We ran DFT-PBEsol on Pd2Sn4Sb (R-3m) and found that its formation energy is -0.31 eV per atom.